* Mn2Ga2S5 in P-3m1: r2SCAN+rVV10 exfoliation energy 16.6 meV/Å², exfoliation energy without the dispersion term 2.71 meV/Å²
* 1T-chromium diselenide: r2SCAN+rVV10 exfoliation energy 29.6 meV/Å²
* Bi2Se2S in R-3m: r2SCAN+D4 exfoliation energy 15.4 meV/Å², exfoliation energy without the dispersion term 4.29 meV/Å²
* Co2NbSe2 in Pnma: r2SCAN+rVV10 exfoliation energy 24.91 meV/Å²
* SiS in Cmc21: r2SCAN+D4 exfoliation energy 13.2 meV/Å²
* SmBr3 (samarium tribromide) in Cmcm: r2SCAN+rVV10 exfoliation energy 15.1 meV/Å², exfoliation energy without the dispersion term 2.93 meV/Å²
* GeNb2Te4 in P21/c: r2SCAN+rVV10 exfoliation energy 20.4 meV/Å², exfoliation energy without the dispersion term 3.96 meV/Å²
* 3R-niobium disulphide: r2SCAN+D4 exfoliation energy 17.9 meV/Å², exfoliation energy without the dispersion term 5.05 meV/Å²
* YTe3 (yttrium tritelluride) in Cmcm: r2SCAN+rVV10 exfoliation energy 23.49 meV/Å²
* FeVTe3 in P21/m: r2SCAN+rVV10 exfoliation energy 21.0 meV/Å²
* ordered Ta2Te0.5Se0.5 in P4mm: r2SCAN+D4 exfoliation energy 24.1 meV/Å², exfoliation energy without the dispersion term 8.66 meV/Å²
* ZrGeTe4 in Cmc2_1: r2SCAN+D4 exfoliation energy 18.2 meV/Å²
* AsTe2 in C2/m: r2SCAN+D4 exfoliation energy 16.0 meV/Å², depth of a free layer's highest filled level below the vacuum's 4.729 eV, net moment of a free layer 0 μB per nm², computed excess of a free layer's least direct gap over its band gap 0.57 eV, computed excess of a free layer's band gap over the crystal's 0.64 eV
* VS3 in P21/m: r2SCAN+rVV10 exfoliation energy 22.06 meV/Å²
* MnPdTe4 in C2/m: r2SCAN+rVV10 exfoliation energy 29.52 meV/Å²
* MgPTe3 in C2/m: r2SCAN+rVV10 exfoliation energy 16.2 meV/Å², exfoliation energy without the dispersion term 3.35 meV/Å²